Crystal  Symmetry  Case  Method  Lowest optical-branch frequency at the BZ center (negative for an imaginary mode) [1/cm]
tetragonal Pt2Si  I4/mmm  ε_biax = -1.2% in the (100) plane  GGA-PBEsol  144.9